DFT results

With DD-PBE0 on HSE06 geometries, we obtain for a Si$_{La}$ center in hexagonal La$_{2}$O$_{3}$ in P$\bar{3}$m1, no. 164 (charge 0, spin 1/2, about Cs symmetry, nucleus: La with 7 O at 2.39 to 2.85 Å, with the most spin, mean of 2 alike) (remark: this charge is never the stable one; probably depends on the cell's size) a local spin population from Voronoi analysis of 0.127 electrons.
Calculations on Y on Sn's site in rutile SnO2 in P42/mnm (charge 0, spin 1/2, about Cs symmetry, nucleus: Sn with 6 O at 2.06 to 2.08 Å, 4.74 Å from the atom with the most spin, mean of 2 alike) with hybrid DFT (HSE06) yield a local spin population from Voronoi analysis of 0.000 electrons and an integrated d spin density inside the atomic PAW sphere of 0.001 electrons.
With DD-PBE0 on HSE06 geometries, we obtain for an Os$_{Al}$ center in wurtzite AlN in P6$_{3}$mc, no. 186 (charge -2, spin 3/2, about C3v symmetry, nucleus: Os with 4 N at 2.10 to 2.21 Å, part of the defect and with the most spin) a local spin population from Voronoi analysis of 1.974 electrons.
Calculations on Zr on Y's site in cubic Y2O3 in Ia-3 (charge 0, spin 1/2, on the Y site with 6 O at a mean 2.28 Å, about C3 symmetry, nucleus: Zr with 6 O at 2.17 to 2.25 Å, part of the defect and with the most spin) with r2SCAN on HSE06 geometries yield a local spin population from Voronoi analysis of 0.450 electrons.
With r2SCAN on HSE06 geometries, we obtain for Si on C's site next to Ti on Si's site in 4H-SiC in P63mc (4H polytype, charge +3, spin 1/2, on the quasi-cubic site of C and the quasi-cubic site of Si, about Cs symmetry, nucleus: Si with 4 C at 1.88 to 1.91 Å, 5.08 Å from the atom with the most spin, mean of 2 alike) (remark: the ground state is unsure) a local spin population from Voronoi analysis of 0.014 electrons.
With r2SCAN on HSE06 geometries, we obtain for the C$_{O}$–Ca$_{Hf}$ complex in monoclinic HfO$_{2}$ (charge 0, spin 1, on the O site with 3 Hf at a mean 2.08 Å, about C1 symmetry, nucleus: Hf with 6 O at 2.02 to 2.28 Å and 1 C at 2.51 Å, 2.51 Å from the atom with the most spin) a local spin population from Voronoi analysis of 0.077 electrons.
Calculations on a Hf$_{C}$ center in cubic diamond (C) (charge +1, spin 1/2, about Cs symmetry, nucleus: C with 4 C at 1.49 to 1.58 Å and 1 Hf at 2.54 Å, 1.49 Å from the atom with the most spin, mean of 2 alike) with r2SCAN on HSE06 geometries yield a local spin population from Voronoi analysis of 0.015 electrons.
With DD-PBE0 on HSE06 geometries, we obtain for a Nb$_{Ga}$ center in zinc-blende GaP (charge +1, spin 1/2, about D2d symmetry, nucleus: Nb with 4 P at 2.42 Å, part of the defect and with the most spin) a local spin population from Voronoi analysis of 0.782 electrons.